First-principles data

Formula; Space group; System; Theory; Remark; Result
NaLiAl2Se4; I-4; -; rSCAN; -; electron effective mass 0.26 electron masses
Rh2Te; P31m; neutral Te-on-Rh antisite (4-fold site), 27-atom cell; DFT (PBEsol); doubtful: a label or description may not fit the structure that was computed; density of states within about 0.4 eV of the Fermi level 0.460 states/eV per atom
BaRhSbF; P4/nmm; -; DFT (PBEsol); -; volume 22.1 Å³ per atom
CdSn3Se4; R-3m; (10-10) surface, 3.6 Å film; DFT-LDA; -; calculated band gap 0.21 eV
Co3Cu5; P2/m; -; SevenNet-l3i5 (machine-learned potential); -; formation energy 0.10 eV per atom
Mg2IrSi2; P4/mbm; (100) surface, 15.5 Å film; HSE12s+SOC; doubtful: it includes the strain energy of another functional's geometry; surface energy 1.82 J/m²
LaAuZnAs2; P3m1; neutral As-on-Zn antisite, 45-atom cell, from the pure elements; r2SCAN+SOC; doubtful: it includes the strain energy of another functional's geometry; formation energy 1.80 eV
ScNbSi (100) surface; P4/nmm; t_film = 9.6 Å; DFT (PBEsol); -; work function 3.77 eV
NiS2; -; film with its surfaces parallel to the (100) planes, thickness ~9 Å, Se replacing the outermost S atoms; DFT (PBEsol); -; density of states within about 0.2 eV of the Fermi level 0.672 states/eV per atom
ZnAl2SnO6; R3; neutral Al vacancy (site 1 of 2), 40-atom cell; HSE06 hybrid DFT; -; "calculated widest gap near the Fermi level 2.708 eV; calculated gap between filled and empty levels 0.860 eV; net spin moment of the cell 3 μB; largest spin moment on one atom 0.574 μB"
LiSnBr3 (010) surface; P2_1/m; t_film = 4.3 Å; HSE06 hybrid DFT; -; surface energy 0.07 J/m²
Mn2Fe2Ni2Pd; Imm2; -; DFT (PBEsol); doubtful; "density of states within about 0.4 eV of the Fermi level 1.290 states/eV per atom; spin polarisation near the Fermi level -13.53 %; largest spin moment on one atom 1.968 μB; energy of mixing from Mn2Fe2Pd3 and Mn2Fe2Ni3 in the Imm2 structure 13.64 meV/atom"
Ba2LaRuO6; R-3; Al substituting for Ru, 1 in 4; r2SCAN+rVV10; not the ground state; "net spin moment of the cell 7 μB; largest spin moment on one atom 1.453 μB"
Cs2OsCl6; Fm-3m; neutral Cl vacancy, periodic cell with 36 atoms; r2SCAN meta-GGA; -; "mean outward shift of the defect site's first shell of neighbours 0.073 Å; largest shift of a host atom 0.089 Å"
Al3P2Sb; I-4m2; Hg substituting for Al (next to 2 P and 2 Sb), 1 in 15; r2SCAN meta-GGA; -; "lattice constant a 4.013 Å; lattice constant c 17.45 Å; mean distance from the doped site to its 4 nearest neighbours 2.655 Å; change in volume per atom 0.848 %"
Ti3Co2Cu (11-20) surface; P-3m1; t_film = 8.4 Å; DFT (PBEsol); -; "density of states within about 0.2 eV of the Fermi level 1.091 states/eV per atom; largest spin moment on one atom 0.000 μB; spin polarisation near the Fermi level 17.28 %"
Mg3Pd2Ag3; P-62m; neutral H interstitial defect, periodic cell with 24 atoms; HISS; -; density of states within about 0.4 eV of the Fermi level 0.262 states/eV per atom
tetragonal SrWO4 (101) surface; -; t_film = 4.9 Å; vdW-DF-C09; -; ionization energy 6.69 eV
Zr2Hf4SeS; Amm2; -; r2SCAN meta-GGA; -; "transverse speed of sound in a polycrystal 2.388 km/s; elastic Debye temperature 294.1 K"
Sr2OsH6 (110) surface; Fm-3m; t_film = 5.3 Å; BLYP; -; electron affinity 1.63 eV
α-La2W2O9; -; Pr dopant on a La site (site 1 of 2), 1 of 4 replaced; r2SCAN meta-GGA; doubtful; "net spin moment of the cell 2 μB; largest spin moment on one atom 1.840 μB"
TaCu3; P4/mmm; neutral Cu vacancy (13-fold site), 32-atom cell; HSE06 hybrid DFT; -; density of states within about 0.4 eV of the Fermi level 0.480 states/eV per atom
Zr3NbCu2; P4/mmm; neutral Cu vacancy, periodic cell with 24 atoms; SOGGA11; -; density of states within about 0.4 eV of the Fermi level 1.222 states/eV per atom
ScVSb (100) surface; Pnma; t_film = 10.7 Å; DFT (PBEsol); -; work function 2.84 eV
Cd6Te3S2Se; Cm; -; PET-OMat-S (machine-learned potential); -; formation energy -0.53 eV per atom
CdZnO2; Cm; neutral O vacancy (site 7 of 8), 32 atoms per supercell, pure elements as reference; BEEF-vdW; doubtful: it includes the strain energy of another functional's geometry; formation energy 1.85 eV
Y5InTe4; -; film with its surfaces parallel to the (001) planes, roughly 9 angstroms thick, using the ordered phase's crystallographic axes, outermost indium atoms replaced by thallium; DFT (PBEsol); -; density of states within about 0.2 eV of the Fermi level 0.433 states/eV per atom
HfGaAl (100) surface; P4/nmm; t_film = 9.6 Å; DFT-LDA; -; density of states within about 0.2 eV of the Fermi level 0.602 states/eV per atom
AgNbS3; Cmcm; -; PET-OMAD-S (machine-learned potential); -; formation energy -0.74 eV per atom
MnAu8Cu2; -; film with its surfaces parallel to the (110) planes, roughly 8 angstroms thick, using the ordered phase's crystallographic axes, outermost gold atoms replaced by palladium; DFT (PBEsol); -; "mean distance to the nearest neighbour 2.626 Å; height between the outermost atoms 6.885 Å; distance from a replaced site to the nearest atom of the rest of the film 2.526 Å"
MgYNi2Si2 (10-10) surface; P-3m1; t_film = 13.9 Å; HSE06 hybrid DFT; doubtful: it includes the strain energy of another functional's geometry; surface energy 2.02 J/m²
Pb6Se5Te (10-10) surface; P-3m1; t_film = 11.3 Å; DFT (PBEsol); -; surface energy 0.45 J/m²